Calculated properties

monoclinic HfO2 (P21/c), Sn on Hf's site next to interstitial H, net spin 1 μB at charge 0 and 0 μB at charge -1, in a metastable form at charge 0 by r2SCAN meta-GGA (remark: one charge is never the lowest (negative U); it has rearranged away from the named sites; the host also self-traps holes; such energies were too low in their lab check) → photon energy of vertical emission on hole capture at charge -1, if radiative 0.49 eV, vertical absorption energy for exciting a valence band electron to the defect at charge 0 3.72 eV
bixbyite diindium trioxide, As_O center, total magnetic moment 0 μB for q = +3 and 1 μB for q = +2, metastable configuration at q = +3 by DD-r2SCAN (remark: it has rearranged away from the named sites; a lower electronic state was found; one charge is never the lowest (negative U); the host also self-traps holes; such values missed their lab check) → photon energy of vertical emission on hole capture at charge +2, if radiative 0.16 eV
wurtzite AlN (P63mc), vacancy of Al next to a vacancy of N, net spin 1 μB at charge +1 and 0 μB at charge 0, in a metastable form at charge 0 by r2SCAN meta-GGA (remark: such energies were too low in their lab check) → Eem^vert (e⁻ capture, initial q = +1) 3.01 eV, vertical optical ionization energy, electron to the conduction band, initial charge state 0 4.16 eV, photon energy of vertical emission on hole capture at charge 0, if radiative 0.74 eV, vertical absorption energy for exciting a valence band electron to the defect at charge +1 1.90 eV
diamond cubic Si (Fd-3m), Zn on Si's site next to interstitial Cu, net spin 2 μB at charge +1 and 1 μB at charge 0 by DD-r2SCAN (remark: the spin is unsure; such values missed their lab check) → Eem^vert (e⁻ capture, initial q = +1) 1.00 eV, vertical absorption energy for exciting a valence band electron to the defect at charge +1 0.15 eV
4H-SiC (P63mc), Al on C's site, on the hexagonal site of C, net spin 1 μB at charge 0 and 0 μB at charge -1, in a metastable form at charge -1 by HISS (remark: the same atoms are lower as another defect; such values missed their lab check) → Eem^vert (e⁻ capture, initial q = 0) 1.13 eV, vertical optical ionization energy, electron to the conduction band, initial charge state -1 1.95 eV, photon energy of vertical emission on hole capture at charge -1, if radiative 1.73 eV, vertical absorption energy for exciting a valence band electron to the defect at charge 0 2.55 eV
hafnium zirconate (Pc, No. 7), (H_i + C_O) complex, O position, neighbour shell 1 Hf + 2 Zr averaging 2.11 Å, spin moment 0 μB at q = +3, 1 μB at q = +2, metastable at q = +2 by HSE06 hybrid DFT (remark: it has rearranged away from the named sites; one charge is never the lowest (negative U); the host also self-traps holes; such energies were too low in their lab check) → photon energy of vertical emission on hole capture at charge +2, if radiative 0.47 eV, vertical absorption energy for exciting a valence band electron to the defect at charge +3 5.40 eV
magnesium monoxide, Mg-site vanadium, net magnetization 1 μB (q = +2), 2 μB (q = +1) by HSE06 hybrid DFT (remark: such energies were too low in their lab check) → Eem^vert (e⁻ capture, initial q = +2) 3.44 eV, vertical optical ionization energy, electron to the conduction band, initial charge state +1 5.98 eV, photon energy of vertical emission on hole capture at charge +1, if radiative 0.56 eV, vertical absorption energy for exciting a valence band electron to the defect at charge +2 3.09 eV
gallium mononitride, (N_i + Sc_Ga) complex, net magnetization 1 μB (q = +2), 2 μB (q = +1) by r2SCAN meta-GGA (remark: one charge would lose its carrier to a band; such energies were too low in their lab check) → Eem^vert (e⁻ capture, initial q = +2) 0.94 eV, vertical absorption energy for exciting a valence band electron to the defect at charge +2 1.42 eV
carbon (Fd-3m, No. 227), Na_C center, net magnetization 1 μB (q = -2), 0 μB (q = -3) by HSE06 hybrid DFT (remark: an unsure charge correction; such energies were too low in their lab check) → Eem^vert (e⁻ capture, initial q = -2) 0.39 eV, vertical optical ionization energy, electron to the conduction band, initial charge state -3 0.60 eV, photon energy of vertical emission on hole capture at charge -3, if radiative 4.69 eV, vertical absorption energy for exciting a valence band electron to the defect at charge -2 4.91 eV
cubic Y2O3 (Ia-3), F on O's site, net spin 1 μB at charge 0 and 0 μB at charge -1, in a metastable form at charge 0 by DD-r2SCAN (remark: it has rearranged away from the named sites; the host also self-traps holes; such values missed their lab check) → photon energy of vertical emission on hole capture at charge -1, if radiative 4.60 eV, vertical absorption energy for exciting a valence band electron to the defect at charge 0 6.30 eV
monoclinic gallium sesquioxide, (V_Ga + Zr_Ga) complex, 4-fold O-coordinated Ga site (mean distance 1.84 Å) and 4-fold O-coordinated Ga site (mean distance 1.84 Å), total magnetic moment 1 μB for q = -1 and 0 μB for q = -2, metastable configuration for q = -1 by HSE06 hybrid DFT (remark: it has rearranged away from the named sites; one charge is never the lowest (negative U); the host also self-traps holes; such energies were too low in their lab check) → photon energy of vertical emission on hole capture at charge -2, if radiative 0.40 eV, vertical absorption energy for exciting a valence band electron to the defect at charge -1 2.84 eV
corundum (aluminum(III) oxide), Te_O center, net magnetization 0 μB (q = +4), 1 μB (q = +3) by r2SCAN meta-GGA (remark: it has rearranged away from the named sites; one charge is never the lowest (negative U); an unsure charge correction; such energies were too low in their lab check) → Eem^vert (e⁻ capture, initial q = +4) 3.02 eV, vertical optical ionization energy, electron to the conduction band, initial charge state +3 6.04 eV, photon energy of vertical emission on hole capture at charge +3, if radiative 1.11 eV, vertical absorption energy for exciting a valence band electron to the defect at charge +4 4.13 eV
monoclinic zirconium(IV) oxide, Be_Zr center, net magnetization 1 μB (q = -1), 0 μB (q = -2) by HSE06 hybrid DFT (remark: it has rearranged away from the named sites; one charge is never the lowest (negative U); such energies were too low in their lab check) → Eem^vert (e⁻ capture, initial q = -1) 2.79 eV
alpha-quartz SiO2 (P3221), C on O's site next to interstitial Li, net spin 0 μB at charge +3 and 1 μB at charge +2 by HISS (remark: the same atoms are lower as another defect; one charge is never the lowest (negative U); the pair isn't bound at some charges; an unsure charge correction; such values missed their lab check) → Eem^vert (e⁻ capture, initial q = +3) 5.36 eV, vertical optical ionization energy, electron to the conduction band, initial charge state +2 8.49 eV, photon energy of vertical emission on hole capture at charge +2, if radiative 0.48 eV, vertical absorption energy for exciting a valence band electron to the defect at charge +3 3.61 eV
beta-trisilicon tetranitride (P63/m, No. 176), (V_N + C_Si) complex, N site in a shell of 3 Si, mean radius 1.74 Å, charge states -1 and -2 with net moments of 0 μB and 1 μB respectively, the -1 state being metastable by HISS (remark: such values missed their lab check) → Eem^vert (e⁻ capture, initial q = -1) 1.37 eV, vertical optical ionization energy, electron to the conduction band, initial charge state -2 3.31 eV, photon energy of vertical emission on hole capture at charge -2, if radiative 3.32 eV, vertical absorption energy for exciting a valence band electron to the defect at charge -1 5.25 eV
gallium monoarsenide, (V_Ga + O_As) complex, net magnetization 1 μB (q = -1), 0 μB (q = -2) by DD-r2SCAN (remark: such values missed their lab check) → Eem^vert (e⁻ capture, initial q = -1) 0.60 eV, vertical optical ionization energy, electron to the conduction band, initial charge state -2 0.96 eV, photon energy of vertical emission on hole capture at charge -2, if radiative 0.39 eV, vertical absorption energy for exciting a valence band electron to the defect at charge -1 0.74 eV
indium gallium zinc oxide (P2/m, No. 10), (Zn_Ga + N_O) complex, cation-ordered structure, O site coordinated by 2 Ga + 2 Zn, average distance 1.99 Å, total magnetic moment 2 μB for q = 0 and 1 μB for q = -1, metastable configuration for q = -1 by HSE06 hybrid DFT (remark: one charge is never the lowest (negative U); the pair isn't bound at some charges; such energies were too low in their lab check) → Eem^vert (e⁻ capture, initial q = 0) 0.90 eV, vertical optical ionization energy, electron to the conduction band, initial charge state -1 2.47 eV, photon energy of vertical emission on hole capture at charge -1, if radiative 0.55 eV, vertical absorption energy for exciting a valence band electron to the defect at charge 0 2.12 eV
BN (F-43m), C on N's site, net spin 1 μB at charge 0 and 0 μB at charge -1 by HSE06 hybrid DFT (remark: such energies were too low in their lab check) → Eem^vert (e⁻ capture, initial q = 0) 3.89 eV, vertical absorption energy for exciting a valence band electron to the defect at charge 0 1.90 eV
gallium monophosphide, V_P center, net magnetization 0 μB (q = +3), 1 μB (q = +2) by r2SCAN meta-GGA (remark: one charge is never the lowest (negative U); one charge would lose its carrier to a band; such energies were too low in their lab check) → Eem^vert (e⁻ capture, initial q = +3) 1.57 eV, vertical absorption energy for exciting a valence band electron to the defect at charge +3 0.28 eV
anatase TiO2 (I41/amd), vanadium (V, which isn't a vacancy) on Ti's site, net spin 1 μB at charge +2 and 0 μB at charge +1 by r2SCAN meta-GGA (remark: the same atoms are lower as another defect; one charge would lose its carrier to a band; such energies were too low in their lab check) → Eem^vert (e⁻ capture, initial q = +2) 1.42 eV
zinc monoxide, As_O center, total magnetic moment 1 μB for q = +2 and 2 μB for q = +1, metastable configuration at q = +2 by DD-r2SCAN (remark: one charge is never the lowest (negative U); a lower electronic state was found; such values missed their lab check) → Eem^vert (e⁻ capture, initial q = +2) 1.92 eV, vertical optical ionization energy, electron to the conduction band, initial charge state +1 3.20 eV, photon energy of vertical emission on hole capture at charge +1, if radiative 0.15 eV, vertical absorption energy for exciting a valence band electron to the defect at charge +2 1.43 eV